First-principles data

Q: What does harmonic transition-state theory on RPBE//rev-vdW-DF2 give for the SiHCl3* → SiHCl2* + Cl* step on a RhSi(011) surface (MnP type, b < a < c) terminated by Si and precovered with 12.6 Si atoms per nm² (1.58 nm² cell) (remark: the search may have missed a lower arrangement of the layer; the saddle is mainly another motion than the bond's breaking)?
A: The reactive sticking coefficient at 300 °C (log10) is -12.7.

Q: What does harmonic transition-state theory on r²SCAN+rVV10//rev-vdW-DF2 give for the reaction Ti(CH3)2Cp2* → Ti(CH3)Cp2* + CH3* on Si-terminated C54-TiSi2(111) precovered with 13.2 H per nm² (1.82 nm² cell) (remark: the same calculation in rev-vdW-DF2 missed its lab check on clean surfaces' barriers; the layer has a lower arrangement that the search missed; the surface itself rearranges; counts from the reactant's rearranged layer; the top may be too high, as its layer is in a higher form than the reactant's; the search may have missed a lower arrangement of the layer; may include a further rebuilding of the surface; any barrier to entering the layer is left out; only an estimate, as no saddle converged; may be too fast, as any rise to the separated fragments isn't counted)?
A: The log10 of the unblocked reaction probability per gas-surface encounter at 300 °C (no blocking by the layer) is -8.5.